r2SCAN predicts that In segregant at the Σ3 (111)[1-10] STGB in bcc Mo (on the most open Mo site of the GB, 1 solute/0.69 nm²) (remark: this method missed its lab check) has an impurity segregation energy with respect to the substitutional position in bulk Mo (negative = attractive) of -1.17 eV. r2SCAN+rVV10 gives an anatase TiO2 supercell of 16 formula units with 1 Sc substituting for Ti and 1 F for O (most stable configuration found, fully relaxed cell, orthorhombic Pmm2) (remark: not checked against measurements) a min. lattice const. of 3.789 Å, a length of the intermediate cell axis of 3.789 Å, a largest unit cell length of 9.596 Å, a V/f.u. of 34.44 Å^3 and a max. displacement from ideal site of 0.27 Å. r2SCAN predicts that an Cu atom inserted into amorphous Hf41Si11N48 (relaxation started from the biggest holes in the network, averaged over sites) (remark: not checked against measurements; a learned potential made the glass) has an E_sol (ref. bulk Cu) of 0.59 eV. r2SCAN-D4//ωB97X-D3(BJ) gives the gas-phase ligand-exchange reaction MoO2Cl2 + AlH3 → MoH(O)2Cl + AlH2Cl (remark: not checked against measurements) a ΔH_rxn at 298 K of -27.1 kJ mol⁻¹. transition-state theory on r2SCAN-D4//PBE0-D3(BJ) predicts that the gas-phase reaction Nb(NEt2)5 + H2O → Nb(NEt2)4(OH) + HNEt2 (remark: not checked against measurements; the barrier from the reactants' complex may be much higher) has a log10 of the rate per molecule in s⁻¹ at a co-reactant partial pressure of 100 Pa and 200 °C of 1.6, a log10 of the rate per molecule in s⁻¹ at a co-reactant partial pressure of 100 Pa and 300 °C of 1.7 and a log10 of the rate per molecule in s⁻¹ at a co-reactant partial pressure of 100 Pa and 400 °C of 1.7. PBE0-D3(BJ) on r2SCAN+rVV10 geometries gives the reaction Si-CH3 + HCl → Si-Cl + CH4 of one molecule with one Si-CH3 bond in Si36N22C28H54 model of a-SiCN:H at 39 at% H (one representative site, d(Si–C) = 1.86 Å, attacked Si bound to 2 N + 2 C, leaving C to 3 H + 1 Si, ∠Si–C–X = 110°, 110°, 113°) (remark: the glass is a bond-switching model) a calculated supercell bandgap at the Γ point prior to insertion of the molecule of 5.67 eV, a calculated cell bandgap at the Γ point with the molecule adjacent, prior to reaction of 5.64 eV and a calculated Γ-point band gap of the product supercell of 5.65 eV. r2SCAN gives the (B_Si + C_N) complex in beta-Si3N4 (charge +1, C1 symmetry, local vibrational mode: the 3rd highest of 3, in a phonon gap) (remark: its lab check passed, but had no case like this) a harmonic isotope shift ν(¹³C) − ν(¹²C) for substitution of the defect C atom of -17.7 cm⁻¹ and a harmonic ¹⁴N → ¹⁵N isotope shift for an N atom 1.56 Å from the defect C atom of -5.2 cm⁻¹. r2SCAN on r2SCAN+rVV10 geometries predicts that a surface Ti atom (bonded to 8 Si, and to Cl and Al of the adsorbate; 0.1 Å above the adsorbate-free surface's top heavy atom) beside reacted AlCl3 (inserted into a surface bond) on pristine C54 TiSi2(001) (areal coverage of 0.64 per square nanometer) (remark: the thin slab distorts; the surface is metastable, as it has a lower form; other products may be lower) has a ground-state QTAIM charge of Ti of 1.33 e and a net Bader charge of the core-ionized titanium atom, core-hole charge included of 0.93 e. r2SCAN gives an In atom (bonded to 5 O; 3.68 Å from the defect) at an O vacancy (charge 0; the missing O was bonded to 3 In and 1 Zn; nearest metals In at 1.7 Å, In at 1.9 Å, Zn at 2.2 Å, In at 2.7 Å and In at 3.5 Å) in amorphous InGaZnO_x (In/Ga/Zn molar ratio 5/1/3) (remark: not checked against measurements; a learned potential made the glass; with the core hole its sign may differ) an In 1s binding energy shift in the initial-state approximation, relative to the In mean in the pristine film of -0.23 eV and an In 1s BE shift (initial state only, same atom, defective minus pristine) of -0.04 eV. PBEsol predicts that Au on Sn's site in rutile SnO2 [P42/mnm] (charge +1) has an Au-O bond length (6 nearest O atoms) of 2.01 Å and a longitudinal force constant ΦL(Au–O) for the 6 O atoms nearest to Au of 12.1 eV/Å². LAK + Boltzmann transport with a constant mean free path gives CsCu4S3 [P4/mmm] (r2SCAN structure) (remark: the same calculation in r2SCAN missed its lab check; so anisotropic that a polycrystal's value can lie far from the mean) an ordinary Hall coefficient R0 at 295 K in a weak field parallel to a (negative for electron-like carriers) of 4.22 ×10⁻¹⁰ m³/C, a RH (ordinary, B → 0, B ∥ c, T = 295 K, negative if electron-like) of 7.95 ×10⁻¹⁰ m³/C and an orientationally averaged weak-field ordinary Hall coefficient at 295 K of 5.46 ×10⁻¹⁰ m³/C. r2SCAN molecular dynamics gives the recoil ejection of O from the surface of adsorbate-free monoclinic ZrO2(-111) (outermost O atom with 2 O-Zr bonds to the surface, 10.6 eV recoil along the outward surface normal, 1.33 nm² cell, 0 K, single trajectory) a normal component of the O kinetic energy after 4.9 fs of 8.85 eV, a normal component of the O kinetic energy after 10.56 fs of 5.87 eV, a normal component of the O kinetic energy after 16.35 fs of 3.91 eV, a normal component of the O kinetic energy after 24.68 fs of 2.82 eV, a normal component of the O kinetic energy after 34.19 fs of 2.11 eV and a normal component of the O kinetic energy after 44.9 fs of 1.62 eV. RPBE//rev-vdW-DF2 gives CH3CC on Al-terminated γ-TiAl(110) (remark: the same calculation in rev-vdW-DF2 missed its lab check) a ΔE_form (ref. CH4(g) and H2(g)) of 3.62 eV. CCSD(T)//ωB97X-D3(BJ) predicts that dissociative electron attachment to gas-phase RuHF yielding H⁻ and RuF (remark: not checked against measurements; a ground state's spin is unsure) has a thermodynamic threshold energy at 0 K of 2.14 eV. HSE06 on r2SCAN geometries predicts that an Al atom inserted into amorphous SrTiO3 (q = +3 e, Fermi level in mid-gap, arithmetic mean over the global-minimum sites of the cells) (remark: not checked against measurements; a learned potential made the glass) has a solution energy relative to a free aluminum atom of -7.98 eV. rev-vdW-DF2//r2SCAN+rVV10 gives the reaction Ni* + 2 Cl* + 2 Hacac(g) → Ni vacancy + Ni(acac)2(g) + 2 HCl(g) at a top Ni atom (originally bonded to 5 Cl) on NiCl2(10-14) (1.44 nm² cell) (remark: r2SCAN+rVV10 missed its lab check on which materials etch; another spin state is close in energy; its electronic state is in doubt) a ΔE_rxn per atom removed (overall reaction) of 1.87 eV. r2SCAN+rVV10 gives the band of the symmetric C-H stretch of CH3 bonded to C (one mode per cell) at the reacting site after the step OH* + EtSH → SEt* + H2O on hydroxylated monoclinic HfO2(-111), with 2.3 terminal OH and 2.3 bridging OH per nm² (1.3 nm² cell) (remark: the product may have lower forms) an avg. bond length (stretching bonds) of 1.094 Å and a bond-parallel Cartesian force constant k∥ between the two bonded atoms of 29.5 eV/Å². r2SCAN + Boltzmann transport with a constant mean free path predicts that B2 LuZn [Pm-3m] (r2SCAN structure) (remark: not checked against measurements) has a three-axis-averaged transverse orbital Δρ/ρ(0) at Bℓ = 100 T nm (ℓ the mean free path) of 1.4 %, a three-axis-averaged transverse orbital Δρ/ρ(0) at Bℓ = 1000 T nm (ℓ the mean free path) of 23 %, an orbital magnetoresistance with field parallel to current (average of three axes, B times mean free path = 100 T nm) of 0.33 % and an orbital magnetoresistance with field parallel to current (average of three axes, B times mean free path = 1000 T nm) of 6.2 %. HSE06 + Boltzmann transport with a constant mean free path gives Hf2Al3 [Fdd2, no. 43] (r2SCAN-optimized geometry with lattice parameters c < a < b) (remark: the same calculation in r2SCAN missed its lab check) an apparent carrier conc. n_Hall at 295 K (from magnitude of avg. RH) of 1.42 ×10²² cm⁻³ and a Hall mobility per nanometre of carrier mean free path (T = 295 K) of 2.32 cm² V⁻¹ s⁻¹. r2SCAN + 3- and 4-phonon and isotope scattering gives C [Fd-3m, no. 227] (remark: not checked against measurements) a mode-averaged phonon scattering rate at 300 K for a frequency of 4 THz of 4.6 ns⁻¹, a mode-averaged phonon scattering rate at 300 K for a frequency of 6 THz of 8.8 ns⁻¹, a mode-averaged phonon scattering rate at 300 K for a frequency of 8 THz of 13 ns⁻¹, a mode-averaged phonon scattering rate at 300 K for a frequency of 12 THz of 19 ns⁻¹, a mode-averaged phonon scattering rate at 300 K for a frequency of 16 THz of 21 ns⁻¹ and a mode-averaged phonon scattering rate at 300 K for a frequency of 24 THz of 40 ns⁻¹. HSE06 (partly with r2SCAN force constants) + T-matrix and Boltzmann transport predicts that Ti on C's site in 4H-SiC [P63mc] (4H polytype, hexagonal (h) C site, charge +2, Ti relaxed off the site, like an interstitial beside a vacancy, no free-carrier scattering, 1e20 defects/cm³) (remark: the same calculation in r2SCAN missed its lab check on dopants that give free carriers; the defect's scattering is probably a little low; from a small supercell, whose images affect the defect strongly) has a mean phonon scattering rate at 2 THz due solely to defect-induced IFC changes of 0.41 ns⁻¹, a mean phonon scattering rate at 3 THz due solely to defect-induced IFC changes of 2.6 ns⁻¹, a mean phonon scattering rate at 4 THz due solely to defect-induced IFC changes of 12 ns⁻¹, a mean phonon scattering rate at 6 THz due solely to defect-induced IFC changes of 150 ns⁻¹, a mean phonon scattering rate at 8 THz due solely to defect-induced IFC changes of 200 ns⁻¹ and a mean phonon scattering rate at 12 THz due solely to defect-induced IFC changes of 200 ns⁻¹. transition-state theory with Eckart tunneling on PW6B95-D3(BJ)//ωB97X-D3(BJ) gives the gas-phase ligand-exchange reaction MoO2Cl2 + AlH(CH3)2 → MoH(O)2Cl + Al(CH3)2Cl (remark: not checked against measurements; in ωB97M-V at 300 °C it's limited by collisions, so only an upper bound; overstated, as the saddle lies below the reactants) a log10 of the high-pressure-limit rate constant (cm³ molecule⁻¹ s⁻¹) at 100 °C of -9.5, a log10 of the high-pressure-limit rate constant (cm³ molecule⁻¹ s⁻¹) at 200 °C of -9.4, a log10 of the high-pressure-limit rate constant (cm³ molecule⁻¹ s⁻¹) at 300 °C of -9.4 and a log10 of the high-pressure-limit rate constant (cm³ molecule⁻¹ s⁻¹) at 400 °C of -9.4. transition-state theory on RPBE with PBEsol's prefactor gives Cu/W(211) (single adatom) (remark: the same calculation in r2SCAN+rVV10 missed its lab check on barriers) a single-path hopping rate in the second most favourable direction at 25 °C of 10 s⁻¹, a single-path hopping rate in the second most favourable direction at 100 °C of 2000 s⁻¹, a single-path hopping rate in the second most favourable direction at 250 °C of 810000 s⁻¹ and a single-path hopping rate in the second most favourable direction at 400 °C of 2.3e+07 s⁻¹. r2SCAN on r2SCAN+rVV10 geometries gives a free-standing (001) slab of polar orthorhombic (Pca21) ZrO2 with 6 cation layers (polar c axis, 1×2 cell, 2 OH⁻ on the P+ face, 2 H⁺ on the P− face and 1 Si_Zr per 53 Å², Si in the P+ surface cation layer) (remark: not checked against measurements) a Si substitution energy referenced to α-cristobalite (taken up) and monoclinic ZrO2 (given off) of 0.167 eV per Si.